DFT results

[spin-polarised G0W0 from HSE06] monoclinic CuO [C2/c]: energy of the lowest unoccupied d state relative to the CBM (G0W0 on HSE06) = 0.00 eV
[r²SCAN+rVV10] cubic antiperovskite Ca3SbN: formation energy from the elements = -1.33 eV/atom
[r²SCAN+U] Cu2 Fe1 Na3 O6 [C2/m]: V/N = 10.2 Å³ per atom
[r2SCAN meta-GGA] Al1 Pt5 Sb1 [P4/mmm]: bulk elastic modulus = 200 GPa